clean Ru(0001) compared with amorphous HfO2 with an OH density of 6.7 nm⁻², initial uptake of HfCl4 after the inhibitor trimethylamine (100 Pa; a full layer wherever it stays), P_prec = 10 Pa | transition-state theory on r2SCAN+rVV10 (no better than guessing on published processes) (remark: this method missed its lab check on sticking probabilities; first steps on ideal surfaces, not a film's selectivity; one patch of a glass that a learned potential made; this approach missed its lab check on selectivity; uptake on HfO2 may be too high; uptake on Ru(0001) is rough) | log10[uptake rate on Ru(0001) / uptake rate on HfO2] at 150 °C -2.1 | log10[uptake rate on Ru(0001) / uptake rate on HfO2] at 250 °C -2.5 | log10[uptake rate on Ru(0001) / uptake rate on HfO2] at 350 °C -2.8